Computed values

We ran RPBE on r2SCAN geometries on one impact of a neutral 25 eV Ar atom on bare m-ZrO₂(-111) surface (perpendicular incidence, aimed 0.1 Å off the highest Zr atom, path 1.71 Å from O (at the top) and 0.10 Å from Zr (0.9 Å below the top), substrate at 0 K) (remark: not checked against measurements; one trajectory, not a mean; too near zero to tell its sign) and found that its total-energy difference, final state (relaxed slab, departed species at rest) minus initial state (undisturbed slab, free projectile) is -0.14 eV.
When the band of the symmetric Mo-C stretch of C bonded to Co, three Mo and O (mixed with the skeletal bend at C bonded to Co, three Mo and O; one mode per cell) at the reacting site after the step CoCp(CO)2 → Co(C5H5)(CO)* + CO* on bare Mo(110) (1.1 nm² cell) is calculated with PBEsol (remark: the product may have lower forms), the avg. bond length (stretching bonds) is 2.182 Å.
We ran DD-r2SCAN on a pair made of Sc at the Al position and C at the N position (Sc(Al)–C(N)) in AlN (charge-state-specific ground-state geometry) (remark: not checked against measurements) and found that its lowest eigenvalue of the elastic dipole tensor in charge state +3, with the Fermi level at the VBM (positive for lattice expansion) is 10.0 eV, its intermediate principal double-force moment of the defect (elastic dipole, positive = expansive), charge +3, Fermi level at the top of the valence band is 11.9 eV and its P_1 in the +3 charge state for E_F = E_v (elastic dipole principal values ordered P_1 ≥ P_2 ≥ P_3, positive for dilatation of the crystal) is 34.9 eV.
When an In atom (with a share of the trapped electrons; neighbours O at 2.18, 2.20, 2.35 and 2.49 Å; nearest metal In at 2.78 Å; 4.08 Å from the defect) at interstitial H (charge -1; as a hydroxyl; nearest metals Ga at 2.3 Å, Ga at 2.5 Å, Ga at 2.5 Å, Ga at 2.6 Å and In at 3.0 Å) in amorphous InGaO_x (In/Ga = 1/2) is calculated with r²SCAN (remark: such values missed their lab check, which had only other elements; a learned potential made the glass; metals trap two of the electrons, and in HSE06 such forms are almost never as stable as charge +1; includes a lasting rearrangement of the glass), the C_Q (e²qQ/h) of ¹¹⁵In is -346 MHz and the η_Q is 0.38.
We ran RPBE//r2SCAN+rVV10 on the reaction 1/2 O2(g) → O(surface) on diamond(111), with one H on each top C atom, after adsorbing 9.1 O per nm² (surface unit cell of 0.88 nm²) (remark: r2SCAN+rVV10 missed its lab check on metals) and found that its integral reaction energy at this coverage, averaged from zero coverage is -1.35 eV and its mean differential reaction energy over the coverage step from 2.3 per nm² to this coverage is -1.38 eV.
We ran HSE06 on a pair made of Li in an interstitial position and Mg at the Si position (Liᵢ–Mg(Si)) in low quartz (SiO₂) (charge +1, spin 1, about C2 symmetry, nucleus: Si with 4 O at 1.60 to 1.63 Å, 3.69 Å from the atom with the most spin, mean of 2 alike) (remark: the ground state is unsure) and found that its ∫(ρ↑ − ρ↓) dV over the atom's Voronoi cell is 0.000 electrons and its d-orbital spin population in the atom's PAW sphere is 0.001 electrons.
We ran HSE06-D3(BJ) on r2SCAN+rVV10 geometries on an antiparallel bilayer of GaSe-type InS on SnSe2 midway between AbC AccA and AbC BaaB stacking (stacking listed bottom to top, anions in uppercase, layers strained to a common in-plane lattice constant) (remark: not checked against measurements; sensitive to the layer spacing, which this method didn't relax) and found that its energy relative to AbC AccA stacking is 26.16 meV per unit cell.
We ran optB88-vdW on rev-vdW-DF2 geometries on an ordered monolayer of the thiol C6H6S (R-SH → RS* + ½ H2, R = phenyl) on bare Ir(111) (remark: this kind of calculation missed its lab check) and found that its grafting density giving the lowest per-molecule energy (of 3.93, 4.49 and 5.24) is 3.93 molecules/nm².
When a pair made of Mo at the In position and Ga at the In position (Mo(In)–Ga(In)) in cubic In₂O₃ (charge-state-specific ground-state geometry) is calculated with r²SCAN (remark: the supercell may bias an open shell's anisotropy; not checked against measurements), the lowest eigenvalue of the elastic dipole tensor in charge state +1, with the Fermi level at the VBM (positive for lattice expansion) is -14.0 eV, the intermediate principal double-force moment of the defect (elastic dipole, positive = expansive), charge +1, Fermi level at the top of the valence band is -12.0 eV and the P_1 in the +1 charge state for E_F = E_v (elastic dipole principal values ordered P_1 ≥ P_2 ≥ P_3, positive for dilatation of the crystal) is -11.5 eV.
We ran rev-vdW-DF2 with HSE06 band edges on W in an interstitial position (Wᵢ) in Ga₇AlAs₈ (space group F-43m, #216) (ordered structure, atoms exchanged with the bulk elements) (remark: a lower state may be missing; not checked against measurements) and found that its formation energy with the Fermi level at midgap is 4.74 eV and its stable charge state q at midgap E_F is 1 e.
When an O atom (bonded to 2 Si at 1.61 to 1.62 Å with an angle of 153°; 2.5 Å from the defect's centre; 4.9 Å into the amorphous SiO2 from the other interface) at an O vacancy (charge 0; 5.5 Å into the amorphous SiO2 from the interface) in a stack of SiO₂ on (110)-oriented Si is calculated with PBEsol ΔSCF on HSE06 geometries (remark: atoms' shifts narrowly missed their lab check; one small model of the interface), the O 1s chemical shift from the average binding energy in the bulk-like region of the amorphous SiO₂ in the absence of the defect is -0.10 eV, the O 1s initial-state shift with respect to the average binding energy in the interior of the amorphous SiO₂ without the defect is 0.08 eV and the O 1s final-state shift, referenced to the mean peak position in the interior of the pristine amorphous SiO₂ is -0.18 eV.
When an O atom (in C2F3O2; bonded to C, and to Ga of the surface; one of 2 alike) of the adsorbed product of the step OH* + CF3COOH → O2CCF3* + H2O on hydroxyl-terminated beta-Ga₂O₃ (010) surface carrying 5.8 OH/nm² at terminal sites and 5.8 OH/nm² at bridging sites (at a coverage of 0.73/nm²) is calculated with HSE06 ΔSCF on r2SCAN+rVV10 geometries (remark: its lab check passed, but had no case like this; the product may have lower forms), the E_B(O 1s) (adsorbate-free surface E_vac = 0, calibrated to one experimental line) is 537.54 eV and the O 1s chemical shift referenced to the substrate's own O 1s line is 1.78 eV.